DFT results

When Al4As3PO16 in I-4 is calculated with DFT-LDA (remark: doubtful: it includes the strain energy of another functional's geometry), the enthalpy of formation is -2.27 eV per atom.
We ran PET-MAD-S 1.6 (machine-learned potential) on an atomically thin sheet of ordered YCI0.5Br0.5 in Cm (number of layers: 1) (remark: doubtful: it includes the strain energy of another functional's geometry) and found that its enthalpy of formation is -1.27 eV per atom.
When α-ZrSi in Pnma is calculated with GGA-PBEsol, the enthalpy of formation is -1.03 eV per atom. As measured, it has a formation enthalpy of -35 kcal/mol, or -0.759 eV/atom (B27 orthorhombic).
When ordered Mg0.5Cd0.5GeP2 in I-4 is calculated with vdW-DF-cx, the enthalpy of formation is -0.17 eV per atom.
When LaY3N4 in Pm-3m is calculated with GGA-PBE, the enthalpy of formation is -1.56 eV per atom.
When rutile-type molybdenum(IV) oxide is calculated with revPBE (remark: doubtful: it includes the strain energy of another functional's geometry), the enthalpy of formation is -1.68 eV per atom. Measurements on it find a formation enthalpy of -130 kcal/mol (tetragonal, TiO2 type, 298 K).
We ran rev-vdW-DF2 on ordered TlSe0.5S0.5 in Ima2 and found that its enthalpy of formation is -0.30 eV per atom.
We ran rev-vdW-DF2 on ordered Sb2Se1.5Te1.5 in P2/m and found that its enthalpy of formation is -0.19 eV per atom.